First-principles data

Crystal & Symmetry & Case & Method & Cubic forces at classical thermal displacements percent of harmonic & Four phonon percent of heat carrying phonons scattering & Tunnelling percent of conductivity \\
\hline
MgZrIrIn & F$\bar{4}$3m, No. 216 & at 300 kelvin & DFT-r2SCAN & 13 & 5 & 4 \\
Ca$_2$MgBiN & P4/mmm, No. 123 & at 600 kelvin & DFT-r2SCAN & 22 & 22 & 10 \\
ZnRh$_2$O$_4$ & Fd$\bar{3}$m, No. 227 & at 300 kelvin & DFT-r2SCAN & 14 & 6 & 1 \\
Nd$_2$O$_2$Se & P$\bar{3}$m1, No. 164 & at 300 kelvin & DFT-r2SCAN & 15 & 5 & 1 \\